Simulation summary

SevenNet-0 (machine-learned potential) predicts that GdLuO3 [#156] has a lowest zone-center optical phonon frequency (negative if imaginary) of 93.68 cm⁻¹.

DFT (PBEsol) predicts that RhPtAl2 [P4/mmm] (-2.25% biaxial strain in the (001) plane) has a lowest zone-center optical phonon frequency (negative if imaginary) of 94.50 cm⁻¹.